Q: What does PET-OMat-S (machine-learned potential) give for FeRh5Ni2 (I4/mmm)?
A: The formation energy from the elements is 0.00 eV/atom.

Task: estimate the hybrid DFT (HSE06) result for Ba8Cu3Au3Zn2 (Fmm2) (Fmm2 order with 25% unlike pairs) (remark: doubtful: it includes the strain energy of another functional's geometry).
Answer: formation energy from the elements -0.31 eV/atom